We ran r²SCAN on hexagonal GaNiSm$_{3}$S$_{7}$ (space group P6$_{3}$) and found that its mean Bader basin volume (Sm) is 17.5 Å³, its mean Bader basin volume (Ni) is 10.5 Å³, its mean Bader basin volume (Ga) is 11.6 Å³ and its mean Bader basin volume (S) is 25.7 Å³.
We ran r²SCAN on tetragonal Co$_{3}$Ti$_{2}$Mg (space group P4/mmm) and found that its bulk modulus is 112 GPa.
We ran HSE on AlCl₂F (space group Immm) and found that its calculated band gap is 6.90 eV.
We ran r²SCAN on rhombohedral Zn$_{2}$CuBa (space group R3m) and found that its mean Bader basin volume (Ba) is 31.8 Å³, its mean Bader basin volume (Cu) is 20.0 Å³ and its mean Bader basin volume (Zn) is 21.1 Å³.
When monoclinic YTlSi$_{2}$O$_{6}$ (space group C2/c) is calculated with r²SCAN, the electron mass (at 10° from c) is 0.89 m_e, the electron mass (at 10° from the normal to the bc plane) is 1.4 m_e and the electron mass (along b) is 2.3 m_e.
We ran r²SCAN on tetragonal TaAlPtO$_{6}$ (space group P4$_{2}$nm) and found that its shear modulus is 111 GPa, its Young's modulus is 289 GPa, its Poisson ratio is 0.31, its density is 8.77 g/cm³, its hydrostatic bulk modulus is 247 GPa and its universal anisotropy index is 1.8.
We ran r²SCAN on BaMg4Ga (space group Pmma) and found that its interband ε2 (0.5 eV) is 39, its interband ε2 (0.75 eV) is 30, its interband ε2 (1 eV) is 34, its interband ε2 (1.25 eV) is 42, its interband ε2 (1.5 eV) is 38 and its interband ε2 (2 eV) is 27.
We ran r2SCAN+U on triclinic Ni$_{9}$CuO$_{10}$ (space group P-1) and found that its electron effective mass is 6.50 electron masses.
We ran r2SCAN+rVV10 on monoclinic Sr$_{2}$Na$_{4}$GeP$_{4}$ (space group Cc) and found that its distance to the next valence band is 0.07 eV.
When monoclinic titanium sesquisulfide (space group C2/m) is calculated with r²SCAN, the resistivity times mean free path along worst axis is 28.0 ×10⁻¹⁶ Ω m².
We ran r2SCAN+U on monoclinic Cr$_{3}$NaO$_{8}$ (space group C2/m) and found that its electron density of states mass is 7.4 m_e, its effective density of conduction states at 300 K is 5e+20 per cm³, its distance to the next conduction band of its spin is 0.02 eV, its hole mass is 13 m_e, its hole density of states mass is 12 m_e and its effective density of valence states at 300 K is 1e+21 per cm³.
We ran r2SCAN+rVV10 on monoclinic ZnFrBr$_{3}$ (space group C2/m) and found that its mean Bader charge (Fr) is 0.87 e, its mean Bader charge (Zn) is 1.01 e and its mean Bader charge (Br) is -0.63 e.
We ran HSE on hexagonal VAuSe$_{2}$ (space group P6$_{3}$/mmc) and found that its calculated band gap is 1.37 eV.
When Na4In3RuO8 (space group R-3m) is calculated with r²SCAN, the quadrupole coupling size (Ru) is 197 MHz and the highest NQR line (Ru) is 59.2 MHz.
When orthorhombic AlScNiO$_{4}$ (space group Imma) is calculated with r2SCAN+U, the bulk over shear modulus is 2.06, the longitudinal sound speed is 8.64 km/s, the transverse sound speed is 4.69 km/s, the mean sound speed is 5.23 km/s, the Debye temperature is 713 K and the minimum lattice thermal conductivity is 2.1 W/(m K).
When orthorhombic GaAuLa$_{4}$N (space group Cmcm) is calculated with r²SCAN, the states at the Fermi level is 0.91 per eV per atom.